Relaxed structures from a DFT study of the reaction Si-H + HCl → Si-Cl + H2 of one molecule with one Si-H bond in hydrogenated amorphous silicon carbonitride (SiCN:H) with 21% H (modelled as Si46N32C26H28)

They can include metastable forms, forms that only their symmetry keeps from distorting, and reference structures, such as a clean host or a free molecule. Many lattices were held, and may come from another functional. Learned potentials proposed many of the starting structures, and made any amorphous part.

A cell of the film with the gas or its products, at a minimum along the reaction's path (26 C, 1 Cl, 29 H, 32 N and 46 Si atoms), relaxed in r2SCAN+rVV10:
134
Lattice="11.1336 0.1343 0.0898 0.134 11.1444 -0.0813 0.0886 -0.0813 11.3627" pbc="T T T"
H 10.141 2.383 0.107
H 3.095 3.157 0.094
C 9.466 6.227 0.114
H 4.23 6.59 0.221
H 10.195 5.441 0.344
Si 7.704 5.849 0.349
H 1.049 1.596 0.403
C 10.948 10.068 0.48
C 4.7 10.631 0.471
H 8.745 1.395 0.594
Si 1.523 10.348 0.677
N 6.877 7.326 0.789
C 8.104 10.123 0.782
Si 3.417 1.08 1.025
Si 6.207 3.462 0.992
C 9.611 7.51 0.987
Si 6.558 11.133 1.048
C 1.552 0.972 1.151
Si 4.021 8.838 1.236
N 7.562 4.488 1.447
N 6.381 1.794 1.514
Si 7.91 8.432 1.531
H 4.942 5.322 1.841
Si 9.785 10.509 1.777
H 1.023 6.264 1.934
C 2.41 9.41 2.031
H 3.931 3.927 2.15
C 4.971 4.272 2.183
N 10.135 0.846 2.608
Si 10.063 7.216 2.659
N 4.757 8.209 2.709
N 6.363 10.838 2.685
C 3.766 1.258 2.825
N 0.459 6.337 2.781
Si 0.827 1.244 2.896
Si 5.556 1.217 2.981
Si 8.383 4.587 3.037
N 9.853 3.727 3.124
N 10.39 9.086 3.09
N 1.705 3.021 3.268
Si 3.215 10.688 3.329
N 8.805 6.231 3.387
C 7.489 8.583 3.449
Si 1.073 9.254 3.407
Si 5.839 9.425 3.397
Si 9.582 2.053 3.63
H 8.116 9.375 3.832
C 1.456 10.958 3.928
Si 0.307 3.751 4.045
Si 5.502 4.537 4.019
H 9.993 9.322 4.014
Si 3.116 2.476 4.149
N 2.973 6.126 4.05
Si 4.275 7.268 4.14
Si 1.321 6.527 4.247
Si 7.545 6.977 4.356
C 7.223 3.961 4.533
C 5.794 6.319 4.454
C 4.538 10.17 4.501
N 5.763 1.518 4.624
N 11.018 2.271 4.604
N 1.201 8.18 4.77
N 8.644 1.529 5.006
C 4.207 3.778 5.206
Si 7.11 2.229 5.316
Si 2.877 5.03 5.446
C 0.901 5.111 5.419
Si 4.559 0.601 5.508
N 2.943 1.372 5.526
H 5.752 6.164 5.546
Si 1.512 0.337 5.733
Cl 8.417 10.234 5.856
Si 10.034 2.05 5.999
N 8.14 6.508 5.971
C 3.834 7.916 5.99
H 6.316 8.705 6.049
H 10.098 4.444 6.051
Si 4.963 9.329 6.083
Si 7.797 4.773 6.196
Si 2.089 8.495 6.284
H 8.277 9.095 6.444
N 0.09 0.877 6.608
C 9.41 3.756 6.561
H 4.144 7.095 6.643
H 7.638 6.966 6.739
N 2.233 10.179 6.659
H 3.113 5.589 6.799
N 6.447 2.15 6.959
Si 5.271 3.469 7.009
H 10.343 9.38 6.957
C 5.06 10.946 7.031
N 6.468 4.696 7.43
Si 0.544 5.822 7.416
C 1.095 7.657 7.677
Si 3.35 10.84 7.868
Si 6.305 0.732 8.014
H 8.869 11.19 7.969
H 2.537 2.077 8.063
H 1.549 4.948 8.089
Si 0.397 0.928 8.289
Si 9.771 3.887 8.334
Si 10.865 9.104 8.3
N 4.353 3.229 8.458
N 10.243 5.567 8.512
H 1.815 7.514 8.505
C 2.206 1.167 8.562
H 3.572 3.875 8.576
C 7.972 0.353 8.777
N 10.446 2.348 8.82
N 11.245 10.701 9.035
N 3.867 9.747 9.086
N 8.345 3.564 9.236
Si 6.906 4.494 9.227
Si 8.841 1.926 9.531
C 9.619 8.398 9.543
N 5.457 0.879 9.567
H 2.388 1.308 9.632
Si 9.232 6.568 9.612
H 3.13 9.374 9.68
C 7.31 6.139 9.868
Si 4.883 2.449 9.96
N 6.599 9.241 9.951
Si 8.349 9.912 10.043
Si 5.199 10.367 10.044
H 3.671 7.599 10.356
Si 10.293 10.966 10.493
N 6.034 3.591 10.571
Si 6.261 7.614 10.579
H 0.825 7.465 10.79
H 2.3 9.922 10.793
C 4.422 7.515 11.148
C 9.544 1.511 11.155
N 3.748 2.259 11.225
Si 10.681 8.339 11.152

A cell of the film with the gas or its products, at a minimum along the reaction's path (26 C, 1 Cl, 29 H, 32 N and 46 Si atoms), relaxed in r2SCAN+rVV10:
134
Lattice="11.1336 0.1343 0.0898 0.134 11.1444 -0.0813 0.0886 -0.0813 11.3627" pbc="T T T"
H 3.174 3.166 0.02
C 9.555 6.282 0.081
H 4.346 6.666 0.19
H 1.163 1.6 0.251
H 10.276 5.488 0.309
Si 7.792 5.932 0.36
C 10.987 10.128 0.433
C 4.824 10.682 0.443
H 8.595 1.468 0.492
Si 1.59 10.349 0.567
N 7.015 7.445 0.798
C 9.73 7.567 0.939
C 1.663 0.974 1.001
Si 3.522 1.098 0.958
Si 6.275 3.528 0.969
C 8.263 10.258 0.996
Si 6.695 11.197 1.08
Si 4.137 8.907 1.236
N 7.634 4.547 1.42
N 6.445 1.863 1.513
Si 8.053 8.545 1.581
H 5.014 5.395 1.816
Si 9.875 10.598 1.786
H 1.111 6.294 1.891
C 2.491 9.461 1.965
H 3.999 4.004 2.118
C 5.041 4.345 2.156
N 10.289 0.974 2.532
Si 10.16 7.269 2.611
Si 0.942 1.277 2.709
N 0.555 6.388 2.74
N 4.855 8.283 2.726
N 6.343 10.901 2.687
C 3.797 1.325 2.77
Si 5.582 1.293 2.951
Si 8.455 4.635 3.012
N 9.914 3.765 3.136
N 10.499 9.123 3.072
N 1.685 3.032 3.17
N 8.862 6.298 3.289
Si 1.161 9.304 3.349
Si 3.277 10.75 3.287
Si 5.925 9.49 3.435
C 7.604 8.68 3.548
Si 9.705 2.087 3.652
C 1.509 11.024 3.847
Si 0.341 3.783 4.042
Si 5.577 4.592 3.997
N 3.069 6.2 4.035
H 10.108 9.336 4.002
H 8.206 9.482 3.988
Si 3.118 2.542 4.071
Si 4.382 7.327 4.146
Si 1.411 6.586 4.202
Si 7.667 7.024 4.37
C 7.294 3.989 4.496
C 5.899 6.369 4.461
C 4.573 10.257 4.507
N 5.781 1.602 4.59
N 11.07 2.357 4.712
N 1.314 8.244 4.717
N 8.696 1.469 4.958
Si 7.185 2.246 5.25
C 4.253 3.833 5.156
Si 2.946 5.095 5.418
C 0.968 5.167 5.369
Si 4.539 0.731 5.462
N 2.918 1.473 5.46
H 5.86 6.217 5.555
Si 1.5 0.415 5.665
N 8.351 6.423 5.894
Si 10.035 2.039 6.02
H 10.1 4.394 5.997
C 3.944 8.002 5.99
Si 4.931 9.512 6.125
Si 7.856 4.771 6.175
Si 2.161 8.57 6.237
Cl 6.93 8.952 6.538
N 0.072 0.822 6.6
C 9.42 3.739 6.556
N 2.28 10.259 6.612
H 8.151 6.988 6.716
H 4.251 7.202 6.667
H 3.175 5.674 6.756
N 6.531 2.221 6.895
H 10.16 9.442 6.87
Si 5.333 3.514 6.966
C 4.998 11.148 7.009
Si 0.581 5.871 7.337
N 6.508 4.753 7.41
H 8.704 0.118 7.546
C 1.091 7.735 7.569
Si 6.332 0.807 7.914
Si 3.348 10.949 7.859
H 2.445 2.123 8.033
H 1.611 5.054 8.042
Si 10.827 9.151 8.173
Si 0.375 0.912 8.279
Si 9.812 3.914 8.307
C 8.055 0.317 8.414
N 4.419 3.198 8.405
H 3.607 3.805 8.524
N 10.293 5.588 8.466
H 4.581 6.159 8.532
H 1.739 7.63 8.461
C 2.167 1.214 8.572
N 10.474 2.368 8.794
H 3.915 6.209 8.865
N 3.969 9.864 9.048
N 11.145 10.708 9.011
N 8.369 3.583 9.18
Si 6.957 4.553 9.209
Si 8.842 1.917 9.379
C 9.645 8.4 9.423
N 5.658 0.94 9.554
H 2.365 1.399 9.631
Si 9.288 6.586 9.574
H 3.276 9.421 9.646
Si 8.364 9.904 9.608
Si 4.989 2.49 9.921
C 7.377 6.189 9.877
N 6.704 9.316 9.926
Si 5.313 10.453 10.019
H 3.802 7.721 10.368
N 6.085 3.665 10.547
Si 10.145 10.936 10.501
H 0.859 7.561 10.641
Si 6.382 7.692 10.595
H 2.336 9.842 10.694
C 9.408 1.495 11.055
Si 10.717 8.412 11.073
N 3.847 2.278 11.165
C 4.549 7.607 11.157
H 10.123 2.274 11.331

A cell of the film after the reaction, with the volatile product taken out (26 C, 1 Cl, 27 H, 32 N and 46 Si atoms), relaxed in r2SCAN+rVV10:
132
Lattice="11.1336 0.1343 0.0898 0.134 11.1444 -0.0813 0.0886 -0.0813 11.3627" pbc="T T T"
H 3.169 3.164 0.024
C 9.551 6.281 0.081
H 4.361 6.651 0.188
H 1.158 1.6 0.255
H 10.271 5.485 0.309
Si 7.788 5.931 0.359
C 10.982 10.128 0.433
C 4.819 10.677 0.44
H 8.591 1.466 0.492
Si 1.585 10.349 0.567
N 7.01 7.445 0.793
C 9.727 7.564 0.942
C 1.657 0.974 1.004
Si 3.516 1.096 0.958
Si 6.273 3.526 0.969
C 8.259 10.255 0.995
Si 6.69 11.193 1.079
Si 4.129 8.896 1.223
N 7.63 4.546 1.421
N 6.441 1.86 1.512
Si 8.049 8.542 1.578
H 5.011 5.392 1.818
Si 9.87 10.597 1.786
H 1.107 6.28 1.901
C 2.487 9.457 1.962
H 3.996 4.001 2.119
C 5.038 4.342 2.158
N 10.283 0.972 2.534
Si 10.158 7.266 2.614
Si 0.936 1.275 2.714
N 0.551 6.382 2.749
N 4.847 8.274 2.719
N 6.334 10.896 2.685
C 3.792 1.322 2.771
Si 5.577 1.289 2.95
Si 8.452 4.633 3.013
N 9.911 3.765 3.139
N 10.496 9.118 3.075
N 1.684 3.033 3.173
N 8.859 6.296 3.292
Si 1.158 9.3 3.349
Si 3.273 10.745 3.285
Si 5.917 9.484 3.428
C 7.597 8.677 3.544
Si 9.7 2.086 3.653
C 1.506 11.02 3.847
Si 0.339 3.781 4.045
Si 5.574 4.591 3.999
N 3.067 6.196 4.047
H 10.104 9.332 4.004
H 8.197 9.481 3.982
Si 3.116 2.541 4.073
Si 4.379 7.325 4.149
Si 1.409 6.583 4.212
Si 7.663 7.023 4.37
C 7.29 3.988 4.497
C 5.896 6.369 4.462
C 4.569 10.25 4.505
N 5.778 1.598 4.59
N 11.068 2.353 4.71
N 1.314 8.242 4.72
N 8.692 1.469 4.961
C 4.252 3.831 5.16
Si 7.179 2.245 5.251
Si 2.948 5.093 5.432
C 0.969 5.165 5.383
Si 4.536 0.726 5.461
N 2.916 1.47 5.46
H 5.857 6.216 5.557
Si 1.498 0.412 5.665
N 8.347 6.424 5.896
Si 10.032 2.038 6.02
H 10.098 4.395 5.997
C 3.944 7.999 6.002
Si 4.931 9.509 6.126
Si 7.853 4.771 6.174
Si 2.159 8.568 6.242
Cl 6.933 8.958 6.531
N 0.071 0.823 6.601
C 9.418 3.739 6.555
N 2.276 10.258 6.613
H 8.137 6.986 6.718
H 4.255 7.203 6.684
H 3.193 5.661 6.779
N 6.523 2.222 6.896
H 10.16 9.441 6.871
Si 5.328 3.52 6.967
C 4.994 11.146 7.009
Si 0.579 5.87 7.345
N 6.506 4.754 7.409
H 8.698 0.119 7.546
C 1.088 7.734 7.573
Si 6.327 0.808 7.914
Si 3.344 10.947 7.859
H 2.445 2.123 8.037
H 1.608 5.056 8.054
Si 10.825 9.15 8.175
Si 0.372 0.913 8.28
Si 9.807 3.913 8.307
C 8.049 0.318 8.414
N 4.414 3.217 8.411
H 3.598 3.818 8.529
N 10.289 5.586 8.468
H 1.738 7.628 8.464
C 2.165 1.214 8.573
N 10.47 2.367 8.794
N 3.966 9.86 9.046
N 11.144 10.708 9.013
N 8.363 3.581 9.178
Si 6.951 4.554 9.204
Si 8.838 1.917 9.378
C 9.641 8.399 9.424
N 5.649 0.941 9.552
H 2.362 1.396 9.633
Si 9.286 6.585 9.574
H 3.277 9.408 9.642
Si 8.361 9.904 9.608
Si 4.984 2.493 9.923
C 7.377 6.186 9.874
N 6.701 9.315 9.923
Si 5.308 10.452 10.016
H 3.799 7.668 10.338
N 6.082 3.665 10.549
Si 10.141 10.936 10.5
H 0.853 7.561 10.642
Si 6.381 7.688 10.587
H 2.332 9.848 10.693
C 9.404 1.495 11.055
C 4.546 7.585 11.135
Si 10.712 8.41 11.075
N 3.842 2.277 11.168
H 10.119 2.274 11.331

A cell of the film with the gas or its products, at a minimum along the reaction's path (26 C, 1 Cl, 29 H, 32 N and 46 Si atoms), relaxed in r2SCAN+rVV10:
134
Lattice="11.1336 0.1343 0.0898 0.134 11.1444 -0.0813 0.0886 -0.0813 11.3627" pbc="T T T"
H 10.158 2.401 0.146
H 3.13 3.163 0.106
C 9.501 6.241 0.124
H 4.271 6.597 0.225
H 1.081 1.59 0.401
H 10.234 5.46 0.354
Si 7.739 5.858 0.368
C 10.971 10.08 0.514
C 4.728 10.637 0.484
H 8.759 1.416 0.626
Si 1.552 10.343 0.694
N 6.913 7.338 0.806
C 8.139 10.141 0.806
Si 3.448 1.083 1.034
Si 6.238 3.469 1.007
C 9.642 7.525 0.997
C 1.586 0.969 1.15
Si 6.586 11.141 1.066
Si 4.05 8.841 1.253
N 6.404 1.8 1.531
N 7.598 4.489 1.458
Si 7.94 8.448 1.552
Si 9.81 10.521 1.812
H 4.974 5.331 1.862
H 1.047 6.256 1.952
C 2.435 9.41 2.05
H 3.964 3.935 2.167
C 5.005 4.28 2.2
N 10.174 0.864 2.628
Si 10.086 7.224 2.669
N 4.785 8.209 2.725
N 6.375 10.842 2.698
C 3.785 1.265 2.837
N 0.486 6.358 2.796
Si 0.857 1.244 2.889
Si 5.575 1.223 2.997
Si 8.411 4.585 3.055
N 10.409 9.093 3.115
N 9.878 3.721 3.169
N 1.708 3.008 3.285
Si 3.233 10.694 3.341
N 8.818 6.24 3.367
Si 1.094 9.256 3.427
Si 5.859 9.429 3.415
C 7.521 8.604 3.472
Si 9.614 2.045 3.682
H 8.132 9.41 3.863
C 1.474 10.963 3.942
Si 5.536 4.538 4.04
H 10.002 9.316 4.038
Si 0.323 3.74 4.087
N 2.998 6.128 4.066
Si 3.132 2.477 4.163
Si 4.307 7.264 4.154
Si 1.346 6.53 4.264
Si 7.587 6.989 4.377
C 5.831 6.322 4.474
C 4.547 10.176 4.51
N 5.782 1.517 4.64
C 7.253 3.951 4.553
N 11.04 2.272 4.672
N 1.218 8.183 4.795
N 8.667 1.484 5.037
C 4.231 3.78 5.219
Si 7.143 2.21 5.332
C 0.928 5.114 5.44
Si 4.576 0.603 5.521
N 2.957 1.376 5.542
Si 2.905 5.034 5.463
H 5.793 6.177 5.569
Si 1.524 0.341 5.751
Si 10.035 2.022 6.043
N 8.21 6.468 5.956
C 3.854 7.912 6.001
H 6.308 8.69 6.003
H 10.11 4.408 6.065
Si 4.976 9.327 6.085
Cl 8.351 9.758 6.128
Si 7.821 4.767 6.218
Si 2.122 8.496 6.298
N 0.093 0.841 6.65
C 9.423 3.735 6.597
H 9.607 9.751 6.619
H 7.901 7.035 6.75
H 4.173 7.098 6.658
N 2.259 10.18 6.676
H 3.14 5.591 6.816
N 6.472 2.151 6.972
Si 5.3 3.469 7.026
H 10.669 9.507 6.98
C 5.092 10.944 7.039
Si 0.577 5.815 7.43
N 6.493 4.695 7.454
C 1.154 7.648 7.71
Si 3.385 10.844 7.879
H 8.769 0.098 8.036
Si 6.336 0.735 8.024
H 2.576 2.081 8.049
H 1.576 4.937 8.106
Si 0.438 0.942 8.323
Si 9.804 3.893 8.359
Si 10.989 9.118 8.397
N 4.379 3.228 8.473
N 10.274 5.575 8.522
H 1.897 7.481 8.511
C 2.248 1.18 8.564
H 3.596 3.871 8.591
C 8.013 0.379 8.78
N 10.488 2.358 8.86
N 3.899 9.758 9.104
N 11.314 10.719 9.104
Si 6.937 4.507 9.243
N 8.381 3.581 9.267
C 9.666 8.416 9.54
N 5.495 0.885 9.581
H 2.44 1.336 9.631
Si 8.872 1.943 9.561
Si 9.267 6.58 9.622
H 3.162 9.402 9.708
C 7.346 6.153 9.883
Si 4.917 2.456 9.973
N 6.64 9.257 9.968
Si 8.386 9.934 10.033
Si 5.234 10.377 10.059
H 3.712 7.612 10.365
Si 10.316 10.986 10.537
N 6.063 3.601 10.585
Si 6.301 7.628 10.595
H 0.861 7.491 10.809
H 2.315 9.888 10.811
C 9.562 1.529 11.191
N 3.782 2.263 11.237
C 4.46 7.525 11.16
Si 10.712 8.358 11.176

A cell of the film with the gas or its products, at a minimum along the reaction's path (26 C, 1 Cl, 29 H, 32 N and 46 Si atoms), relaxed in r2SCAN+rVV10:
134
Lattice="11.1336 0.1343 0.0898 0.134 11.1444 -0.0813 0.0886 -0.0813 11.3627" pbc="T T T"
H 10.104 2.344 0.079
H 3.109 3.144 0.124
C 9.503 6.191 0.181
H 4.276 6.586 0.298
H 1.076 1.607 0.443
H 10.21 5.389 0.424
Si 7.735 5.846 0.433
C 10.982 10.075 0.485
C 4.74 10.627 0.519
H 8.716 1.355 0.577
Si 1.557 10.36 0.695
N 6.938 7.339 0.882
C 8.149 10.114 0.857
Si 6.22 3.456 1.041
C 9.678 7.475 1.032
Si 3.442 1.079 1.07
Si 6.598 11.127 1.105
C 1.575 0.979 1.191
Si 4.073 8.842 1.291
N 7.571 4.478 1.506
N 6.409 1.79 1.563
Si 7.979 8.44 1.633
Si 9.819 10.513 1.791
H 4.963 5.319 1.891
H 1.053 6.186 1.991
C 2.451 9.414 2.046
H 3.943 3.934 2.203
C 4.986 4.27 2.235
N 10.151 0.862 2.611
Si 10.113 7.183 2.699
N 6.386 10.837 2.738
N 0.489 6.258 2.839
N 4.809 8.218 2.771
Si 0.838 1.246 2.932
C 3.79 1.267 2.865
Si 5.578 1.217 3.027
Si 8.386 4.59 3.095
N 10.463 9.028 3.081
N 9.853 3.73 3.174
N 1.716 3.024 3.312
N 8.806 6.244 3.402
Si 1.124 9.244 3.414
Si 3.248 10.695 3.362
Si 5.877 9.436 3.478
C 7.553 8.637 3.621
Si 9.577 2.048 3.659
H 10.065 9.26 4
C 1.49 10.954 3.952
Si 0.313 3.751 4.081
Si 5.521 4.544 4.074
N 3.014 6.124 4.11
H 8.158 9.438 4.061
Si 3.132 2.486 4.186
Si 4.315 7.272 4.201
Si 1.36 6.514 4.29
Si 7.593 6.981 4.442
C 5.833 6.325 4.51
N 11.02 2.258 4.625
C 7.232 3.956 4.587
C 4.551 10.178 4.552
N 5.77 1.518 4.67
N 1.269 8.178 4.776
H 9.765 10.848 4.79
H 10.458 10.641 4.936
N 8.639 1.504 5.049
C 4.226 3.78 5.26
Si 7.12 2.223 5.362
Si 2.903 5.031 5.507
C 0.922 5.109 5.475
Si 4.561 0.613 5.552
N 2.954 1.386 5.564
H 5.791 6.171 5.604
Si 1.543 0.34 5.759
Si 10.043 2.035 6.029
N 8.191 6.429 6.004
H 10.076 4.43 6.066
C 3.884 7.926 6.055
H 6.417 8.835 6.111
Si 5.011 9.352 6.139
Si 7.795 4.748 6.26
Si 2.118 8.507 6.303
N 0.13 0.893 6.629
C 9.416 3.731 6.597
H 4.187 7.106 6.712
Cl 9.557 9.087 6.652
N 2.257 10.183 6.69
H 7.968 7.01 6.812
H 3.138 5.601 6.855
N 6.451 2.155 6.999
Si 5.275 3.466 7.062
C 5.054 10.972 7.079
Si 0.539 5.825 7.433
N 6.468 4.689 7.502
C 1.036 7.692 7.655
H 8.827 11.155 7.825
Si 3.362 10.828 7.92
Si 6.307 0.733 8.041
H 1.577 5.026 8.146
H 2.517 2.045 8.174
Si 0.393 0.895 8.31
Si 10.77 9.038 8.343
Si 9.784 3.867 8.365
N 4.351 3.197 8.504
N 10.25 5.548 8.547
H 1.713 7.602 8.528
C 2.191 1.118 8.648
H 3.568 3.839 8.631
C 7.989 0.315 8.694
N 10.453 2.32 8.839
N 11.168 10.648 8.983
N 3.91 9.733 9.128
N 8.354 3.541 9.262
Si 6.922 4.486 9.286
Si 8.834 1.885 9.498
N 5.507 0.871 9.621
C 9.643 8.343 9.644
H 2.363 1.243 9.722
Si 9.257 6.522 9.69
H 3.188 9.336 9.724
Si 4.906 2.438 10.005
C 7.336 6.121 9.955
N 6.633 9.227 10.013
Si 8.36 9.862 10.055
Si 5.237 10.363 10.093
H 3.733 7.586 10.419
Si 10.276 10.93 10.495
N 6.048 3.584 10.62
Si 6.31 7.604 10.667
H 0.887 7.467 10.824
H 2.333 9.966 10.803
C 9.51 1.467 11.134
C 4.475 7.508 11.22
Si 10.734 8.322 11.209
N 3.769 2.249 11.264

A cell of the film after the reaction, with the volatile product taken out (26 C, 1 Cl, 27 H, 32 N and 46 Si atoms), relaxed in r2SCAN+rVV10:
132
Lattice="11.1336 0.1343 0.0898 0.134 11.1444 -0.0813 0.0886 -0.0813 11.3627" pbc="T T T"
H 10.1 2.344 0.092
H 3.114 3.144 0.133
C 9.5 6.213 0.172
H 4.275 6.584 0.299
H 1.076 1.607 0.448
H 10.22 5.42 0.406
Si 7.736 5.849 0.431
C 10.973 10.074 0.488
C 4.735 10.625 0.523
H 8.709 1.357 0.59
Si 1.55 10.356 0.696
N 6.933 7.34 0.881
C 8.146 10.121 0.865
Si 6.227 3.454 1.045
C 9.67 7.5 1.028
Si 3.441 1.075 1.075
Si 6.595 11.126 1.109
C 1.573 0.974 1.193
Si 4.065 8.839 1.297
N 7.58 4.478 1.504
N 6.408 1.787 1.569
Si 7.969 8.448 1.63
Si 9.814 10.507 1.803
H 4.969 5.316 1.901
H 1.047 6.228 1.971
C 2.441 9.413 2.052
H 3.953 3.928 2.208
C 4.995 4.266 2.241
N 10.159 0.847 2.627
Si 10.104 7.205 2.7
N 6.374 10.831 2.739
N 0.492 6.302 2.823
N 4.802 8.211 2.775
Si 0.839 1.24 2.936
C 3.787 1.261 2.872
Si 5.575 1.213 3.033
Si 8.395 4.583 3.094
N 10.443 9.072 3.113
N 9.855 3.712 3.185
N 1.713 3.016 3.317
N 8.811 6.243 3.397
Si 1.115 9.249 3.427
Si 3.241 10.69 3.369
Si 5.871 9.43 3.48
C 7.548 8.634 3.62
Si 9.582 2.023 3.677
H 10.052 9.308 4.038
C 1.48 10.953 3.962
Si 0.311 3.736 4.092
Si 5.532 4.529 4.08
N 3.019 6.113 4.106
H 8.144 9.44 4.06
Si 3.13 2.478 4.192
Si 4.321 7.259 4.204
Si 1.366 6.513 4.277
Si 7.6 6.978 4.443
C 5.842 6.313 4.516
N 11.024 2.249 4.64
C 7.247 3.938 4.591
C 4.547 10.171 4.557
N 5.776 1.51 4.676
N 1.282 8.172 4.773
N 8.656 1.436 5.06
C 4.23 3.772 5.263
Si 7.141 2.193 5.367
Si 2.903 5.024 5.503
C 0.919 5.107 5.461
Si 4.561 0.607 5.556
N 2.952 1.379 5.57
H 5.799 6.163 5.61
Si 1.537 0.333 5.766
Si 10.042 2.005 6.036
N 8.213 6.432 6.006
H 10.084 4.399 6.066
C 3.889 7.916 6.058
H 6.421 8.833 6.113
Si 5.012 9.346 6.142
Si 7.807 4.743 6.259
Si 2.123 8.501 6.301
Cl 9.691 9.318 6.504
N 0.132 0.883 6.642
C 9.417 3.709 6.599
H 4.191 7.098 6.718
N 2.258 10.176 6.694
H 7.975 7.012 6.811
H 3.131 5.595 6.851
N 6.462 2.145 7.003
Si 5.285 3.458 7.06
C 5.055 10.966 7.083
Si 0.525 5.828 7.418
N 6.476 4.684 7.497
C 1.019 7.694 7.638
H 8.822 11.164 7.825
Si 3.361 10.824 7.921
Si 6.304 0.728 8.047
H 1.564 5.031 8.132
H 2.525 2.044 8.17
Si 0.398 0.901 8.321
Si 10.771 9.072 8.302
Si 9.783 3.862 8.367
N 4.362 3.195 8.505
N 10.239 5.548 8.538
H 1.674 7.601 8.528
C 2.198 1.12 8.649
H 3.578 3.837 8.626
C 7.987 0.31 8.701
N 10.455 2.321 8.854
N 11.173 10.656 8.996
N 3.905 9.73 9.132
N 8.354 3.54 9.265
Si 6.921 4.483 9.286
Si 8.834 1.886 9.51
N 5.505 0.868 9.626
C 9.622 8.358 9.587
H 2.375 1.246 9.722
Si 9.245 6.532 9.671
H 3.181 9.338 9.728
Si 4.908 2.436 10.01
C 7.33 6.121 9.954
N 6.628 9.229 10.012
Si 8.35 9.874 10.026
Si 5.229 10.361 10.098
H 3.726 7.585 10.422
Si 10.267 10.931 10.503
N 6.051 3.581 10.624
Si 6.304 7.606 10.667
H 0.86 7.472 10.792
H 2.326 9.957 10.806
C 9.504 1.468 11.148
C 4.47 7.507 11.223
Si 10.714 8.335 11.182
N 3.771 2.247 11.27

A cell of the film with the gas or its products, at a minimum along the reaction's path (26 C, 1 Cl, 29 H, 32 N and 46 Si atoms), relaxed in r2SCAN+rVV10:
134
Lattice="11.1336 0.1343 0.0898 0.134 11.1444 -0.0813 0.0886 -0.0813 11.3627" pbc="T T T"
H 3.166 3.103 0.076
C 9.491 6.236 0.15
H 4.307 6.603 0.22
H 1.127 1.56 0.297
H 10.19 5.428 0.389
Si 7.728 5.89 0.422
H 8.54 1.425 0.523
C 10.929 10.086 0.491
C 4.78 10.62 0.482
Si 1.535 10.299 0.619
N 6.959 7.41 0.849
C 1.614 0.924 1.047
Si 3.478 1.035 1.009
Si 6.225 3.478 1.03
C 9.669 7.513 1.016
C 8.211 10.206 1.046
Si 6.642 11.148 1.127
Si 4.08 8.84 1.266
N 7.575 4.513 1.493
N 6.4 1.812 1.569
Si 7.99 8.504 1.648
Si 9.817 10.561 1.845
H 4.936 5.331 1.869
H 0.983 6.024 1.992
C 2.438 9.409 2.009
H 3.941 3.93 2.17
C 4.979 4.282 2.211
N 10.232 0.938 2.59
Si 10.101 7.231 2.692
N 6.289 10.846 2.73
Si 0.894 1.228 2.757
C 3.747 1.268 2.822
N 0.491 6.361 2.82
N 4.796 8.217 2.757
Si 5.532 1.236 3.006
Si 8.399 4.599 3.091
N 10.439 9.079 3.136
N 1.636 2.974 3.238
N 9.862 3.731 3.204
Si 3.22 10.693 3.333
N 8.805 6.263 3.396
Si 1.109 9.248 3.4
Si 5.847 9.44 3.475
C 7.523 8.649 3.636
Si 9.655 2.049 3.72
C 1.452 10.975 3.893
Si 5.514 4.539 4.049
Si 3.075 2.479 4.136
Si 0.295 3.735 4.113
N 3.008 6.133 4.095
H 10.055 9.302 4.066
H 8.127 9.453 4.072
Si 4.311 7.271 4.187
Si 1.356 6.533 4.27
Si 7.581 6.991 4.433
C 5.826 6.318 4.499
C 4.504 10.185 4.537
N 5.736 1.538 4.647
C 7.232 3.957 4.569
N 11.014 2.32 4.783
N 1.26 8.193 4.773
N 8.643 1.436 5.027
C 4.199 3.775 5.216
Si 7.127 2.207 5.313
C 0.923 5.117 5.447
Si 4.502 0.636 5.511
N 2.886 1.399 5.521
Si 2.896 5.039 5.487
H 5.774 6.162 5.592
Si 1.452 0.355 5.716
H 10.036 4.383 6.041
N 8.186 6.469 6.014
C 3.885 7.938 6.042
Si 9.981 2.01 6.091
H 6.401 8.898 6.119
Si 4.98 9.385 6.121
Si 7.776 4.764 6.251
Si 2.118 8.516 6.289
C 9.358 3.734 6.609
N 11.156 0.905 6.739
H 4.187 7.124 6.707
N 2.225 10.201 6.66
H 3.147 5.6 6.836
H 7.834 7.017 6.804
H 10.122 9.382 6.934
N 6.468 2.172 6.956
Si 5.27 3.465 7.029
C 5.007 11.019 7.04
Si 0.543 5.819 7.407
N 6.438 4.707 7.479
H 8.673 0.061 7.57
C 1.051 7.683 7.634
Si 3.326 10.865 7.882
Si 6.293 0.741 7.951
H 2.422 2.06 8.069
H 1.568 5.001 8.109
Si 10.793 9.096 8.236
Si 0.345 0.859 8.323
C 8.017 0.251 8.435
Si 9.765 3.875 8.36
N 4.364 3.16 8.474
N 10.257 5.542 8.543
H 1.721 7.581 8.511
C 2.147 1.146 8.601
H 3.566 3.78 8.621
N 10.428 2.318 8.822
N 3.917 9.801 9.101
N 11.106 10.659 9.069
N 8.319 3.529 9.224
Si 6.902 4.499 9.267
Si 8.798 1.864 9.408
C 9.597 8.348 9.483
N 5.616 0.88 9.586
Si 9.239 6.532 9.638
Si 8.319 9.854 9.646
H 2.351 1.329 9.66
H 3.21 9.405 9.716
C 7.329 6.134 9.933
N 6.658 9.257 9.938
Si 4.952 2.43 9.973
Si 5.263 10.396 10.055
H 3.764 7.627 10.369
Si 10.098 10.893 10.546
N 6.044 3.607 10.607
Si 6.334 7.64 10.635
H 0.782 7.538 10.691
H 2.264 9.779 10.741
H 1.36 6.154 10.871
C 9.358 1.448 11.089
Si 10.618 8.38 11.146
N 3.819 2.204 11.218
C 4.502 7.538 11.174
Cl 1.862 5 11.257
H 10.071 2.232 11.361
